Computed values

Calculations on molybdenum incorporated on the vanadium sublattice in titanium vanadium silicide TiVSi₄ (P2₁/m) (sublattice concentration 1/4) with PBE yield a substitution energy of 0.5 eV.

With r2SCAN, we obtain for niobium incorporated on the tantalum sublattice in TaFe₂ intermetallic (Fd3̄m) (sublattice concentration 1/8) (remark: doubtful: it includes the strain energy of another functional's geometry) a substitution energy of 0.2 eV.

With optB88-vdW, we obtain for arsenic incorporated on the sulfur sublattice (next to 3 Ti) in ordered Zr₀.₅Ti₀.₅SSe (P3m1) (sublattice concentration 1/8) (remark: doubtful: it includes the strain energy of another functional's geometry) a substitution energy of 2.2 eV.

With r²SCAN+rVV10, we obtain for tin incorporated on the aluminum sublattice (next to 2 Co and 6 Ni) in CoNi₂Al₃ intermetallic (P3̄m1) (sublattice concentration 1/18) a substitution energy of 1.7 eV.

Calculations on tin incorporated on the titanium sublattice (site 1 of 2) in Ti₂HfCN₂ (Imm2) (sublattice concentration 1/10) with SevenNet-0 (machine-learned potential) yield a substitution energy of 5.3 eV.

With PBEsol, we obtain for cadmium incorporated on the palladium sublattice (4-fold site) in dipalladium silicide (Pnma) (sublattice concentration 1/16) a substitution energy of 2.6 eV.

With r2SCAN, we obtain for germanium incorporated on the antimony sublattice in CuPt-ordered InAs₀.₅Sb₀.₅ (R3m) (sublattice concentration 1/7) (remark: doubtful: it includes the strain energy of another functional's geometry) a substitution energy of 0.9 eV.

With MACE-MPA-0 (machine-learned potential), we obtain for molybdenum incorporated on the tungsten sublattice in WAl₄ intermetallic (I4/m) (sublattice concentration 1/5) a substitution energy of -0.4 eV.

Calculations on phosphorus incorporated on the carbon sublattice in Hf₄C₃N (Pm3̄m) (sublattice concentration 1/12) with PBE (remark: doubtful) yield a substitution energy of 1.1 eV.

Calculations on phosphorus incorporated on the germanium sublattice (site 1 of 4) in GeSi₂ (P3m1) (sublattice concentration 1/12) with LDA yield a substitution energy of 0.3 eV.

Calculations on copper incorporated on the gold sublattice (next to 2 Ag and 10 Au) in AgAu₇ intermetallic (Fm3̄m) (sublattice concentration 1/28) with PBE yield a substitution energy of 0.1 eV.

Calculations on indium incorporated on the tin sublattice (4-fold site) in Sn₂Si₄C₅Ge (Pm) (sublattice concentration 1/4) with LDA (remark: doubtful: it includes the strain energy of another functional's geometry) yield a substitution energy of -0.3 eV.